Computed values

We ran LDA on D022 TaAl3 and found that its density ρ is 7.135 g/cm³, its mean nearest-neighbor separation is 2.686 angstrom, its a-axis lattice constant is 3.799 angstrom, its unit-cell edge length c is 8.446 angstrom and its mean distance d_avg of the 12 nearest atoms from the Ta site is 2.789 angstrom. When it is measured, the density is 7.02 g/cm³ (given as specific gravity) and a = 3.84 Å (tI8).

We ran PBE on TaGeSi [I4mm] and found that its density ρ is 9.972 g/cm³, its mean nearest-neighbor separation is 2.735 angstrom, its a-axis lattice constant is 3.345 angstrom, its unit-cell edge length c is 8.382 angstrom and its mean distance d_avg of the 10 nearest atoms from the Ta site is 2.755 angstrom.